Formula  System  Theory  Remark  Result
amorphous Al₂O₃ with 7.2 OH/nm²  MoO2Cl2 adsorbed on a full inhibitor layer of ethanethiol (bound by EtSH + OH* → C2H5S* + H2O; 4.5 per nm²), less one molecule per cell,, 1.11 nm² surface unit cell  r2SCAN+rVV10  one patch of a glass that a learned potential made; the slab has a lower form  closest approach of the molecule's O to any surface H atom 2.04 Å; closest approach of the molecule's Cl to any surface H atom 2.38 Å; closest approach of the molecule's Mo to any surface O atom 2.19 Å; height of the precursor's Mo relative to the undisturbed layer's topmost non-H atom 0.0 Å; adsorbate net charge from Bader analysis -0.13 e
amorphous Si₃N₄ surface with 4.3 NH₂ nm⁻² and 4.3 NH nm⁻²  H2O adsorbed on a full inhibitor layer of pivalic acid (bound by tBuCOOH + NH2* → C5H9O2* + NH3; 3.4 per nm²), 1.16 nm² surface unit cell  r2SCAN+rVV10  one patch of a glass that a learned potential made; the slab has a lower form  closest approach of the molecule's O to any surface H atom 1.79 Å; closest approach of the molecule's H to any surface O atom 1.82 Å; adsorbate net charge from Bader analysis 0.00 e